Calculated properties

formula & symmetry & functional & result \\
\hline
Co$_6$PtPd & P4/mmm & DFT-PBEsol & theoretical density 11.68 g/cm³; average nearest-neighbor distance 2.540 angstrom; lattice parameter a 3.599 angstrom; c lattice constant 7.189 angstrom; average Pd-site bond length (12 nearest neighbors) 2.540 angstrom \\
Co$_2$InSb & P2$_1$ & DFT-PBE & theoretical density 8.803 g/cm³; average nearest-neighbor distance 2.482 angstrom; lattice parameter a 5.075 angstrom; b 5.022 angstrom; c lattice constant 5.325 angstrom; conventional unit cell angle β 99.86 deg \\